We ran RPBE//rev-vdW-DF2 on the reaction AlFI* → AlF* + I* on Al/Ni-terminated NiAl(110) and found that its ETS − EIS, with the adsorbed reactant as initial state is 0.22 eV. When C on Si's site next to interstitial N in diamond cubic Si in Fd-3m (charge 0, spin 1/2, about C1 symmetry, nucleus: Si with 4 Si at 2.35 to 2.37 Å, 5.09 Å from the atom with the most spin) is calculated with HSE06, the atomic spin population (Voronoi partitioning) is 0.019 electrons, the Ns↑ − Ns↓ in the atom's PAW sphere is 0.004 electrons and the net p-electron spin within the atom's projector augmented-wave sphere is 0.006 electrons. When a cluster of 6 Ag atoms on a MoS2 monolayer (non-reacted adsorption configuration) is calculated with rev-vdW-DF2 (remark: the same calculation in r2SCAN+rVV10 missed its lab check; the flat form isn't level), the energy of the heaped or upright form less the flat-lying form is -0.21 eV. When a surface Cu atom (bonded to 9 Cu, and to Br of the adsorbate; level with the adsorbate-free surface's top heavy atom; one of 4 alike) beside intact adsorbed ZrBr4 on bare Cu(111) (coverage 1.14 per nm²) is calculated with PBEsol ΔSCF on r²SCAN+rVV10 geometries (remark: its lab check passed, but had no case like this), the Cu 2p3/2 BE (vs. EF, one-point calibration to experiment) is 932.62 eV and the Cu 2p3/2 binding energy shift relative to the substrate peak is -0.19 eV. We ran LDA on Pca2₁ HfO2 with Zr on 75% of cation sites, the dopants filling neighbouring cation planes one after another along b (zero external stress, Zr24Hf8O64 periodic cell, one domain, index 1 for the long axis and 3 for the polar axis, pointing along P relative to fluorite) (remark: not checked against measurements) and found that its piezoelectric strain constant d33 is -3.3 pm/V, its piezoelectric strain constant d31 is -0.9 pm/V, its piezoelectric strain constant d32 is -2.6 pm/V, its piezoelectric strain constant d15 is -1.9 pm/V, its piezoelectric strain constant d24 is 8.5 pm/V and its d33,f (clamped film, along c) is -4.50 pm/V. We ran LDA on wurtzite GaN with 12.5% B on the cation sublattice (zero pressure, single Ga42B6N48 SQS realization, uniform (no nucleation or domain walls) switching through the layered hexagonal structure) and found that its spontaneous polarization Ps (half the switched charge along c) is 143.6 μC cm⁻². We ran r²SCAN+rVV10 on the reaction Ga* + 3 F* + 3 iPrOH(g) → Ga vacancy + Ga(OiPr)3(g) + 3 HF(g) at a top Ga atom (originally bonded to 3 F and 2 O) on fluorinated (010)-oriented beta-phase Ga2O3, fluorine areal density 11.6×10¹⁴ cm⁻² (surface unit cell of 1.37 nm²) (remark: this method missed its lab check on which materials etch; the surface is metastable, as it has a lower form) and found that its net reaction energy per atom removed is 5.64 eV. When C2H6 adsorbed on the (110) facet of Al3Ti with Al as the terminating layer is calculated with optB88-vdW//rev-vdW-DF2 (remark: the same calculation in rev-vdW-DF2 missed its lab check on binding energies), the harmonic-oscillator adsorption free energy at 10 Pa, 200 °C is 0.68 eV, the harmonic-oscillator adsorption free energy at 10 Pa, 300 °C is 0.86 eV and the harmonic-oscillator adsorption free energy at 10 Pa, 400 °C is 1.04 eV. When a substrate-free Hf0.5Zr0.5O2 film with a thickness of 2 cation layers, cut parallel to the (001) plane of the polar Pca21 crystal (polar axis: c, ordering: alternate Hf and Zr planes, adsorbate loading per face: 2 H2O per 26 Å²) is calculated with HSE06 on r²SCAN+rVV10 geometries (remark: the same calculation in r2SCAN+rVV10 missed its lab check; includes the effect of the field from its faces' net charge; it may have no barrier to the lower form; rough, as the bare film leaves this phase; only metastable), the mean H2O uptake energy per molecule, relative to the adsorbate-free film (negative if downhill) is -0.966 eV. When 3-hexyne adsorbed on non-crystalline Al2O3 with 7.2 surface OH groups per square nanometer (1.11 nm² surface unit cell) is calculated with transition-state theory on HSE06-D3(BJ)//r²SCAN+rVV10 (remark: not checked against measurements; includes a surface proton's move; one patch of a glass that a learned potential made; the slab has a lower form), the Arrhenius parameter Ea of molecular desorption at 250 °C is 0.75 eV, the lg(k_des/s⁻¹), molecular desorption, T = 150 °C is 7.9, the lg(k_des/s⁻¹), molecular desorption, T = 250 °C is 9.6, the lg(k_des/s⁻¹), molecular desorption, T = 350 °C is 10.8 and the lg(k_des/s⁻¹), molecular desorption, T = 450 °C is 11.6. We ran rev-vdW-DF2//r²SCAN+rVV10 on bis(dimethylamino)dimethylsilane adsorbed on non-crystalline SiO2 with 4.1 surface OH groups per square nanometer (1.45 nm² surface unit cell) (remark: not checked against measurements; one patch of a glass that a learned potential made; the slab has a lower form) and found that its molecular adsorption energy (negative if bound) is -1.23 eV. When Ta(HI)N on N-terminated ε-TaN(10-11) is calculated with rev-vdW-DF2 (remark: this method missed its lab check), the formation energy relative to Ta(s), HI(g), NH3(g) and H2(g) is -1.19 eV. We ran ωB97M-V/SMD//B3LYP-D4 on the third transition state in the aqueous cleavage of the Si-O bond of Si(CH3)2(OH)-OSiH3 (a cluster model of a low-k organosilicate) by HF (3 further explicit waters, etchant at 1 mol/L, associative path; at this point: Si-O breaks and H transfer) and found that its WBI of the Si–O bond to the leaving group is 0.38, its net atomic charge of the silicon centre from intrinsic atomic orbitals is 1.71 e and its net atomic charge of the leaving O from IAO population analysis is -0.95 e. When the aqueous equilibrium [CoF3(H2O)2]⁻ ⇌ [CoF3(OH)]²⁻ + H2O + H⁺ is calculated with ωB97M-V/C-PCM//B3LYP-D4 with no outer waters and a literature proton hydration energy (remark: the same calculation in ωB97M-V/SMD missed its lab check), the pK_a at 25 °C is 12.5. When ZrPtGa in P-62m (r2SCAN structure) is calculated with LAK, the Fermi velocity averaged over the Fermi surface is 6.14 ×10⁵ m/s. We ran HSE06 on a Ge substitutional on Zr in monoclinic ZrO2 (charge +1, spin 1/2, about C1 symmetry, nucleus: Zr with 7 O at 2.03 to 2.22 Å, 2.21 Å from the atom with the most spin) (remark: the isotropic part is numerically unsure by about 3 MHz; the isotropic part lacks core polarization) and found that its smallest-magnitude principal value of the ⁹¹Zr hyperfine tensor is 8.47 MHz, its ⁹¹Zr principal hyperfine coupling constant of intermediate magnitude is 9.66 MHz and its largest-magnitude principal value of the ⁹¹Zr hyperfine tensor is 10.6 MHz. When an O atom (neighbours Zn at 1.98 Å (which has 4 O), Zn at 1.99 Å (4 O), In at 2.08 Å (5 O), In at 2.38 Å (4 O); 3.69 Å from the defect) at an O vacancy holding one H (charge -1; as H on metal; the missing O was bonded to 3 In and 1 Zn; nearest metals In at 1.7 Å, Zn at 2.0 Å, In at 2.5 Å, In at 2.7 Å and In at 2.8 Å) in amorphous InGaZnO4 of low density (5.53 g/cm³) is calculated with HSE06 ΔSCF on r²SCAN geometries (remark: not checked against measurements; a learned potential made the glass; it may ionize in a larger cell; metals trap two of the electrons, and in HSE06 such forms are almost never as stable as charge +1; without the cell's charged background, about 0.2 eV higher per unit of positive charge), the ΔEB(O 1s) with respect to the pristine-film O average is -0.63 eV. When gaseous AsBr2 (name: arsenic dibromide) is calculated with B2GP-PLYP-D3(BJ)//ωB97X-D3(BJ) (remark: not checked against measurements), the vertical ionization potential is 8.42 eV, the ionization energy (adiabatic) is 8.35 eV and the vertical first electron affinity is 1.62 eV. We ran rev-vdW-DF2//r²SCAN+rVV10 on the removal of one surface atom as H2O(g) on hydroxylated anatase TiO2(001), with 4.7 terminal OH per nm², after adsorbing 4.7 HF per nm² (1.28 nm² cell) (remark: not checked against measurements; a rebuilt layer, which a real surface needn't reach; an upper bound) and found that its minimum removal energy over the sites sampled, any ligands coming from the surface is 0.89 eV. In the lab, Ge (Fd-3m) shows a defect level above the valence band of 0.028 eV (for Ti, single acceptor, 0/-, substitutional, corrected for Poole-Frenkel effect, DLTS). When substitutional Ti in diamond-cubic Ge (most stable configuration of each charge state) is calculated with r2SCAN, the charge-state transition level (0/1-) referenced to the VBM is 0.36 eV, the linear pressure coefficient of ε(0/-1) − E_VBM is 8 meV/GPa and the pressure coefficient of the (0/-1) transition level relative to the conduction band, as depth below the CBM is 38 meV/GPa. We ran r²SCAN+rVV10 on 2,2,6,6-tetramethyl-3,5-heptanedione (enol) adsorbed on hydroxylated monoclinic HfO2(-111), with 2.3 terminal OH and 2.3 bridging OH per nm² (adsorbed without dissociation, 0.57/nm²) (remark: at best metastable, as a reacted form is lower in r2SCAN+rVV10) and found that its Q_Bader(adsorbate), net is 0.04 e and its vacuum level shift upon adsorption is -0.85 eV. We ran rev-vdW-DF2 on Rh(cod) adsorbed on Rh(111) precovered with 4.0 N per nm² (1.01 nm² cell, cod: 1,5-cyclooctadiene) (remark: this method missed its lab check on clean surfaces) and found that its formation energy referenced to solid Rh and gas-phase CH4 and H2 is 6.45 eV and its shift in adsorption energy vs. the clean surface (positive if weaker) is -0.29 eV. We ran r²SCAN+rVV10 on isolated niobium atom on a free-standing hexagonal BN monolayer with a single nitrogen vacancy (transition-state structure for through-plane migration across the sheet) and found that its atom height above the monolayer mid-plane is 0.44 Å, its Bader charge of Nb is 1.31 e, its Hirshfeld moment on Nb is 0.96 μ_B, its total magnetization is 2 μ_B, its shortest Nb–B interatomic distance is 1.99 Å and its shortest Nb–N interatomic distance is 2.00 Å. We ran HSE06 on a S substitutional on O in ferroelectric LiNbO3 in R3c, no. 161 (chemical potentials referenced to the elemental phases) (remark: not checked against measurements) and found that its E_form (EF at midgap) is 3.85 eV, its lowest-formation-energy charge state at midgap is 2 e, its defect formation energy at the valence band maximum (q = +2) is -1.38 eV and its defect formation energy at the valence band maximum (q = 0) is 4.21 eV. We ran PBE0-D3(BJ)//ωB97X-D3(BJ) on the reaction MoF6(g) + SiH3N(CH3)2(g) → Mo(N(CH3)2)F5(g) + SiH3F(g) (ligand exchange) (remark: not checked against measurements) and found that its heat of reaction ΔH at 298 K is -90.6 kJ mol⁻¹. We ran rev-vdW-DF2 on the band of the antisymmetric N-H stretch of hydrogen-bonded NH3 bonded to Al (3 modes per cell) on (0001) surface of AlN with three quarters of the outermost aluminum atoms bonded to NH2 and the remainder to NH3 (1.0 nm² supercell) (remark: not checked against measurements; the slab has an unscreened polarization field) and found that its infrared band strength per cell for out-of-plane polarisation is 0.1 km/mol. When the gas-phase oxidative addition Rh(acac)(cod) + HI → RhH(acac)(cod)I (acac: acetylacetonate, cod: 1,5-cyclooctadiene) is calculated with transition-state theory with Eckart tunneling on ωB97M-V//ωB97X-D3(BJ) (remark: this method missed its lab check on rates; may be far slower at low pressure), the high-pressure-limit log₁₀(reaction efficiency per collision) at 100 °C is -6.9, the high-pressure-limit log₁₀(reaction efficiency per collision) at 200 °C is -6.5, the high-pressure-limit log₁₀(reaction efficiency per collision) at 300 °C is -6.2 and the high-pressure-limit log₁₀(reaction efficiency per collision) at 400 °C is -5.9. When the gas-phase dissociative electron attachment e⁻ + AlCl2(dmae) → AlCl(dmae)⁻ + Cl (dmae: 2-dimethylaminoethoxo) is calculated with ωB97M-V//ωB97X-D3(BJ) (remark: not checked against measurements), the thermochemical threshold at 0 K is 4.33 eV. We ran PBE0-D3(BJ) on r²SCAN+rVV10 geometries on the reaction Si-N + H2 → Si-H + H-N of one molecule with one Si-N bond in glassy Si3N4 (3-bond average, typical sites) (remark: barely checked against measurements; a learned potential made the glass; probably about 0.2 eV too low, to judge by coupled cluster on molecules; many such bonds gave no path; at some sites the attacked bond doesn't fully break) and found that its TS energy (relative to the isolated molecule and bare glass) is 2.17 eV and its activation energy relative to the molecule's lowest-energy state next to the bond is 1.37 eV. When an isolated pair of neutral Si and W atoms (lowest electronic state found, spin-unrestricted) is calculated with scalar-relativistic r²SCAN, the net number of unpaired electrons at 1.3 Å is 4, the net number of unpaired electrons at 1.4 Å is 4, the net number of unpaired electrons at 1.5 Å is 4, the net number of unpaired electrons at 1.6 Å is 4, the net number of unpaired electrons at 1.8 Å is 4 and the net number of unpaired electrons at 2 Å is 2. When the gas-phase dissociative electron attachment e⁻ + WPhCl5 → WPhCl4⁻ + Cl is calculated with ωB97M-V//ωB97X-D3(BJ) (remark: not checked against measurements; far from the other functionals), the thermochemical threshold at 0 K is -1.60 eV. When Ga-doped layered hexagonal Al0.67Sc0.33N (33.3% of cation sites, layers held flat) (fully relaxed, single Sc16Al16Ga16N48 SQS) is calculated with r²SCAN+rVV10, the cell length a is 3.441 Å and the cell length c is 4.408 Å.